Calculated properties

| crystal | space group | case | method | remark | result |
|---|---|---|---|---|---|
| wurtzite zinc(II) oxide | - | Ag–Na defect pair (Ag(Zn)–Na(Zn)), charge -1, spin 1/2, about Cs symmetry, nucleus: O with 3 Zn at 1.94 to 1.95 Å and 1 Ag at 2.26 Å, 2.26 Å from the atom with the most spin, mean of 2 alike | r²SCAN on HSE06 geometries | sensitive to the k-mesh; the sign means little, as η is near 1 | ¹⁷O nuclear quadrupole coupling e²Qq/h -1.01 MHz |
| baddeleyite (zirconium dioxide) | - | Cl–O defect pair (Cl(O)–O(i)), charge -2, spin 1/2, on the O site with 3 Zr at a mean 2.09 Å, about C1 symmetry, nucleus: O with 4 Zr at 2.12 to 2.28 Å, 2.12 Å from the atom with the most spin | r²SCAN on HSE06 geometries | - | ¹⁷O nuclear quadrupole coupling e²Qq/h -0.37 MHz; Voronoi spin population of the atom 0.061 electrons |
| monoclinic HfO2 | P21/c | Mg on Hf's site next to Si on Hf's site, charge -1, spin 1/2, about C1 symmetry, nucleus: O with 1 Si at 1.83 Å and 2 Hf at 2.10 to 2.11 Å, 2.47 Å from the atom with the most spin | r²SCAN on HSE06 geometries | this charge is never the stable one | ¹⁷O nuclear quadrupole coupling e²Qq/h -2.74 MHz; Voronoi spin population of the atom 0.022 electrons |
| A-lanthana | - | Zr–O defect pair (Zr(La)–O(i)), charge 0, spin 1/2, about Cs symmetry, nucleus: O with 1 Zr at 2.02 Å, 1 O at 2.12 Å and 2 La at 2.47 Å, part of the defect, 2.12 Å from the atom with the most spin | r²SCAN on HSE06 geometries | this charge is never the stable one | ¹⁷O nuclear quadrupole coupling e²Qq/h -7.57 MHz; Voronoi spin population of the atom 0.449 electrons |
| rutile (titania) | - | Y-on-Ti substitution, charge 0, spin 1/2, about C1 symmetry, nucleus: O with 3 Ti at 1.93 to 2.04 Å, 2.73 Å from the atom with the most spin | r²SCAN on HSE06 geometries | - | ¹⁷O nuclear quadrupole coupling e²Qq/h 1.40 MHz; Voronoi spin population of the atom 0.039 electrons |
| α-Al2O3 | R-3c | Zn on Al's site next to Zr on Al's site, charge +1, spin 1/2, about C1 symmetry, nucleus: O with 3 Al at 1.86 to 1.94 Å and 1 Zn at 2.20 Å, 2.7 Å from the atom with the most spin | r²SCAN on HSE06 geometries | - | ¹⁷O nuclear quadrupole coupling e²Qq/h 2.39 MHz; Voronoi spin population of the atom 0.029 electrons |
| zircon-type ZrSiO4 | - | oxygen–silicon divacancy (V(O)–V(Si)), charge -3, spin 1/2, about Cs symmetry, nucleus: O with 1 Si at 1.63 Å and 2 Zr at 2.16 to 2.23 Å, 2.23 Å from the atom with the most spin | r²SCAN on HSE06 geometries | - | ¹⁷O nuclear quadrupole coupling e²Qq/h -2.73 MHz; Voronoi spin population of the atom 0.007 electrons |
| HfZrO4 (HZO) | Pc | W–H defect pair (W(Hf)–H(i)), polar orthorhombic phase, Hf and Zr in alternate (001) planes, charge -1, spin 1, about C1 symmetry, nucleus: O with 2 Zr at 2.01 to 2.14 Å, 1 W at 2.05 Å and 1 H at 2.30 Å, 2.05 Å from the atom with the most spin | r²SCAN on HSE06 geometries | the sign means little, as η is near 1 | ¹⁷O nuclear quadrupole coupling e²Qq/h 2.28 MHz |